First-principles data

Crystal	Space group	System	Functional	Remark	Result
gas-phase reaction BiH → Bi + H	-	-	a collision-limit estimate on PBE0-D3(BJ)	not checked against measurements; spin-orbit coupling is treated only roughly	log10(k∞,max/s⁻¹) at 200 °C -7.6; log10(k∞,max/s⁻¹) at 300 °C -3.6; log10(k∞,max/s⁻¹) at 400 °C -0.8
NiSi(111) slab with one Al atom substituted at the Si site 4.9 Å below its Ni/Si-terminated surface	-	b < a < c setting	RPBE on rescaled rev-vdW-DF2 geometries	the same calculation in rev-vdW-DF2 missed its lab check on pure metals	E_sub (Al replacing Si, solid Al and Si as references) -0.10 eV
2H-molybdenum disulfide	P6₃/mmc	fluorine-hydrogen pair (F_S–Hᵢ), 2H polytype, at the measured lattice, charge 0, Cs symmetry, local vibrational mode: the 3rd highest of 3, a bend or wag of H across its bonds to Mo and F	HSE	-	vibrational frequency in the harmonic approximation 693 cm⁻¹
a-Ga-Zn-O (cation ratio Ga:Zn = 1:2)	-	O atom (bonded to 1 Ga and 3 Zn at 1.85 to 2.26 Å), quenched sample no. 2, free of defects	r2SCAN with semicore states	such values missed their lab check; a learned potential made the glass	NQCC C_Q for ¹⁷O 2.24 MHz
zinc-blende indium arsenide	-	indium-site lithium, in the q = -2 charge state	r²SCAN	the host's gap nearly or wholly closes in this functional	isotropic on-site force constant of Li 3.5 eV/Å²
amorphous In-Ga-Zn-O (In:Ga:Zn = 1:3:2)	-	O atom (bonded to 1 In, 1 Ga and 1 Zn at 1.81 to 2.11 Å) (the higher in coupling of 2 such), quenched sample no. 7, free of defects	r²SCAN	such values missed their lab check; a learned potential made the glass	NQCC C_Q for ¹⁷O 5.99 MHz; quadrupolar asymmetry 0.33
Cu at the Al(111)/TiN(111) coincidence interface with Ti-terminated TiN	-	area per solute 0.90 nm², supercell with 13:12 surface cells, rotation angle 16.1°, in-plane strains in TiN of -1.7% and -1.7%	GGA-PBEsol	the same calculation in r2SCAN missed its lab check; an idealized interface, with no sites tried inside the TiN; the fracture surfaces are metastable; a lower, rearranged form isn't counted; the conductor would break within itself first	Rice-Wang change in work of separation per solute atom, solute on the Al fracture surface (negative if embrittling) 0.11 eV
amorphous In-Ga-Zn-O (In:Ga:Zn = 3:1:2)	-	O atom (bonded to 1 In, 1 Ga and 1 Zn at 1.80 to 2.12 Å), quenched sample no. 7, free of defects	r2SCAN with semicore states	such values missed their lab check; a learned potential made the glass	NQCC C_Q for ¹⁷O 5.04 MHz
gas-phase reaction Hf(NMe2)4 → HfH(NMe2)3 + MeN=CH2	-	-	transition-state theory on CCSD(T)//PBE0-D3(BJ)	not checked against measurements; the saddle lies below the separated products	log10 of the HPL rate constant k∞ in s⁻¹ at 200 °C -6.9; log10 of the HPL rate constant k∞ in s⁻¹ at 300 °C -3.5; log10 of the HPL rate constant k∞ in s⁻¹ at 400 °C -1.0
gaseous [Zr(OMe)4]2	-	-	PBE0-D3(BJ)	-	dipole moment μ 0.15 D; HOMO energy, E_HOMO -7.32 eV; calculated energy difference between the LUMO and the HOMO 7.02 eV; zero-point energy (ZPE) 873.0 kJ mol⁻¹; standard entropy S° at 298 K 881 J/(mol K); harmonic ν̃ of the most intense IR band 1213 cm⁻¹
RhCl(PF₃)₂ adsorbed on Si-precovered Rh(111) with 10.2 Si atoms per nm²	-	in-plane cell area 1.57 nm²	optB88-vdW//rev-vdW-DF2	the same calculation in rev-vdW-DF2 missed its lab check on clean surfaces; an adsorbed state may be short-lived; it may split as it lands	adsorption energy, with more negative values meaning stronger binding -3.86 eV
2H-aluminum nitride	-	aluminum-site iron, lowest-energy configuration for each charge state	DD-r2SCAN	not checked against measurements	relaxation volume (charge state +1, electron reservoir at the VBM) 1.7 Å3; relaxation volume at charge +1, Fermi level at the bottom of the conduction band 8.8 Å3; dE_f/dε_∥ ((001) biaxial strain, tension positive, charge state +1, EF = E_VBM) -10 meV/%; rate of change of formation energy with axial tensile strain, stress applied along [100] only, charge +1, electron chemical potential at the valence band maximum -4 meV/%